First-principles data

Crystal  Symmetry  Case  Method  Remark  Result  measured
Zn2NI  Pnma, orthorhombic  I-site Br (Br_I), 1 in 8  GW (G₀W₀@r2SCAN)  -  computed largest energy gap near the Fermi level 3.123 eV; computed E_LUMO − E_HOMO 3.123 eV  -
Ba2Nb5O9  P4/mmm  Hf substituting for Nb (4-fold site), 10% Hf  r2SCAN  -  mean density of states in a window of roughly ±0.4 eV centred on EF 0.211 states/eV per atom  -
AlAuHf  P63/mmc, hexagonal  -  PBEsol  -  mean density of states in a window of roughly ±0.4 eV centred on EF 0.650 states/eV per atom  -
AlLa2Si  Pmc21, orthorhombic  neutral Al monovacancy (V_Al), 32-atom cell, from the pure elements  PET-MAD-S 1.6 (machine-learned potential)  -  formation enthalpy 1.53 eV  -
CoNiAuCuN  Pmmm  -  LDA  doubtful: it includes the strain energy of another functional's geometry  enthalpy of mixing ΔH_mix from the P4/mmm end members Ni2AuCuN and Co2AuCuN 8.964 meV atom⁻¹  -
CsCaSbBr6  P312  (11-20) surface, 11.0 Å film  HSE06  -  average nearest-neighbor distance 2.832 Å; film thickness t from the outermost nuclear positions 10.40 Å; minimum interatomic distance 2.604 Å  -
NaCl-type HfC  -  C-site F (F_C), 1 in 16  GAM  -  mean density of states in a window of roughly ±0.4 eV centred on EF 0.203 states/eV per atom  -
AlNiPdRh  F-43m, cubic  neutral Ni on the Pd site (Ni_Pd), 32-atom cell  r2SCAN+rVV10  -  mean density of states in a window of roughly ±0.4 eV centred on EF 0.703 states/eV per atom; spin polarization P close to the Fermi level -60.91 %; net spin magnetisation per cell 8.417 μ_B; maximum site-projected spin moment 0.934 μ_B  -
(010) Ba6PN2 surface  C2/m, monoclinic  8.2 Å film  r2SCAN+D3(BJ)  -  work function 2.10 eV  -
(110) BiIn3Ag2 surface  Fmm2, orthorhombic  9.9 Å film  PBEsol  -  work function 4.10 eV  -
AlLu2LaO6  Pmn21, orthorhombic  -  PBEsol  -  electron band mass 0.43 m_e  -
Ni2Y5As  Fmmm, orthorhombic  neutral Ni monovacancy (V_Ni), 32-atom cell, from the pure elements  r2SCAN  -  formation enthalpy 1.50 eV  -
(001) Cs2Po5 surface  C2/m, monoclinic  10.6 Å film  PET-MAD-S 1.6 (machine-learned potential)  -  E_surf 0.19 J m-2  -
(110) Zn3NbTi2 surface  P4/mmm, tetragonal  4.0 Å film  r2SCAN+D3(BJ)  -  work function 3.94 eV  -
La4Ga3Sn  Pmm2  neutral Ga vacancy (site 1 of 3), 32-atom cell, from the pure elements  HSE06  doubtful: it includes the strain energy of another functional's geometry  formation enthalpy 2.43 eV  -
rutile SnO2  P42/mnm  Pd substituting for Sn, 6.25% Pd  HSE06  -  computed largest energy gap near the Fermi level 3.175 eV; computed E_LUMO − E_HOMO 3.175 eV  undoped SnO2 (P42/mnm): band gap = 3.6 eV (bulk)
Pd4Pt2Ge3  Amm2  -  vdW-DF2  doubtful: the cell and its end members may not have kept one structure  enthalpy of mixing ΔH_mix from the P-62m end members Pt2Ge and Pd2Ge -32.80 meV atom⁻¹  -
MoTiHfSi6  P2, monoclinic  Ti-site Ag (Ag_Ti), 1 in 4  r2SCAN+SOC  -  mean density of states in a window of roughly ±0.4 eV centred on EF 0.297 states/eV per atom  -
ordered Mg0.75Zn0.25CN2  R-3m, rhombohedral  -  DSH  -  computed band gap Eg 5.45 eV  -
PdNb8  -  slab cut parallel to the (001) plane, about 14 Å thick ({110} on the underlying cubic axes)  HISS+SOC  -  mean density of states in a window of roughly ±0.2 eV centred on EF 0.821 states/eV per atom  -
NiSbO2  C2221, orthorhombic  -  PBEsol  -  mean density of states in a window of roughly ±0.4 eV centred on EF 0.231 states/eV per atom; spin polarization P close to the Fermi level -61.31 %; maximum site-projected spin moment 0.920 μ_B  -
(11-20) TiCrSiN surface  R3m, rhombohedral  8.7 Å film  HSE06  -  mean density of states in a window of roughly ±0.2 eV centred on EF 0.302 states/eV per atom; spin polarization P close to the Fermi level -3.56 %; maximum site-projected spin moment 2.997 μ_B  -
(100) Ir2Nb2Mg surface  P4/mbm, tetragonal  7.6 Å film  PBEsol  -  work function 4.24 eV  -
CaAg6Al6  C2/m  -  r2SCAN+SOC  -  mean density of states in a window of roughly ±0.4 eV centred on EF 0.269 states/eV per atom  -
(11-20) AlAu2Ca surface  R-3m, rhombohedral  8.9 Å film  PBEsol+D3(BJ)  doubtful  mean density of states in a window of roughly ±0.2 eV centred on EF 0.640 states/eV per atom  -
Th2S2SeH2  -  Th-site Ce (Ce_Th) in a sheet, 12.5% Ce  HSE06  -  computed largest energy gap near the Fermi level 2.400 eV; computed E_LUMO − E_HOMO 2.400 eV  -
(010) ordered Ga0.4Al0.6P0.8As0.2 surface  Imm2, orthorhombic  3.9 Å film  r2SCAN  -  ionization potential 6.00 eV  -
wurtzite ZnSe  P63mc, hexagonal  Zn-site Ag (Ag_Zn), 1 in 18  LDA  doubtful  net spin magnetisation per cell 0.000 μ_B; maximum site-projected spin moment 0.000 μ_B  -
Al10Nb3Ti3  Cmmm, orthorhombic  neutral Ti on the Al site (Ti_Al) (next to 8 Al and 4 Nb), 32-atom cell, from the pure elements  HSE06  doubtful: it includes the strain energy of another functional's geometry  formation enthalpy 0.09 eV  -
(110) Au2InSb surface  P4/mmm, tetragonal  8.4 Å film  HISS  doubtful  work function 4.30 eV  -
Sc6Se2Te3S  C2, monoclinic  -  PBEsol  -  enthalpy of mixing ΔH_mix from the Immm end members Sc3SeS2 and Sc3SeTe2 -11.14 meV atom⁻¹  -
W3B  Cmcm, orthorhombic  -  BLYP  -  mean density of states in a window of roughly ±0.4 eV centred on EF 0.545 states/eV per atom  -